Computed values

Task: estimate the r²SCAN ΔSCF on HSE06 geometries result for an O atom (bonded to 1 H at 1.05 Å and 2 Si at 1.72 Å; bonded to the added H; 4.2 Å into the amorphous SiO2 from the interface) at interstitial H (charge +1; 4.8 Å into the amorphous SiO2 from the interface) in a stack of SiO2 on Si(001) (model 3) (remark: atoms' shifts narrowly missed their lab check; one small model of the interface).
Answer: O 1s CLS vs. mean BE inside defect-free a-SiO₂ 2.88 eV

Task: estimate the RPBE//rev-vdW-DF2 result for MoF5 adsorbed on Mo(110) precovered with 10.7 H per nm² (1.12 nm² cell) (remark: the same calculation in rev-vdW-DF2 missed its lab check on clean surfaces; an adsorbed state may be short-lived).
Answer: adsorption energy E_ads (negative = bound) -1.47 eV

Task: estimate the DD-PBE0 on HSE06 geometries result for B on Si's site next to C on O's site in alpha-quartz SiO2 (P3221) (charge -1, spin 1, about C1 symmetry).
Answer: total spin population on the B atoms 0.00 electrons, total spin population on the C atoms 1.69 electrons, total spin population on the O atoms 0.21 electrons and total spin population on the Si atoms 0.09 electrons

Task: estimate the rev-vdW-DF2 result for solid Pd(C8H8NO)2 (C8H8NO has SMILES CC([O-])=Cc1ccccn1) (molecular solid, P21/c, 2 f.u. per primitive cell).
Answer: average Pd–O bond length 2.002 Å, average Pd–N bond length 2.058 Å, shortest intermolecular C···H distance 2.64 Å, smallest intermolecular C–C separation 3.30 Å, smallest intermolecular H–H separation 2.22 Å and shortest intermolecular Pd···C distance 3.50 Å

Task: estimate the PBE0-D3(BJ)//ωB97X-D3(BJ) result for the gas-phase dissociation Hf(OtBu)2 → Hf(OtBu) + OtBu (remark: not checked against measurements).
Answer: bond dissociation energy at 0 K 5.14 eV

Q: What does PBE0-D3(BJ)/SMD//B3LYP-D4 with 12 explicit outer waters give for the aqueous-phase ligand substitution [Ca(H₂O)₈]²⁺ + C₂O₄²⁻ → [Ca(C₂O₄)(H₂O)₆] + 2 H₂O (ligand, in any protonation state: oxalate) (remark: the same calculation in ωB97M-V/SMD missed its lab check; the method's mean absolute error on like measurements is 2.2 log units)?
A: The log K for binding at 25 °C is 5.9.

Q: What does transition-state theory with Eckart tunneling on PW6B95-D3(BJ)//ωB97X-D3(BJ) give for the gas-phase ligand exchange Al(CH3)3 + Si2H6 → AlH(CH3)2 + CH3SiH2SiH3 (remark: not checked against measurements)?
A: The log₁₀ of the second-order rate constant (cm³ molecule⁻¹ s⁻¹) in the infinite-pressure limit at 100 °C is -26.1, the log₁₀ of the second-order rate constant (cm³ molecule⁻¹ s⁻¹) in the infinite-pressure limit at 200 °C is -23.7, the log₁₀ of the second-order rate constant (cm³ molecule⁻¹ s⁻¹) in the infinite-pressure limit at 300 °C is -22.1 and the log₁₀ of the second-order rate constant (cm³ molecule⁻¹ s⁻¹) in the infinite-pressure limit at 400 °C is -20.9.

Task: estimate the LAK + Boltzmann transport result for atomic oxygen adsorbed on L12-structured Al₃Li(111) at one atom per cell (simulation cell covering 111 Å² of surface) (remark: the same calculation in r2SCAN missed its lab check on pure metals).
Answer: diffusivity of surface scattering, 1 - p (0 if perfectly specular) 0.687, surface-scattering contribution to the resistivity–thickness product per surface, thick-film limit 10.12 μΩ cm nm, effective diffuse-scattering area per defect 0.3 Å² and Δ(ρt)/nd with nd in nm⁻² (clean surface as reference) 0.04 μΩ cm nm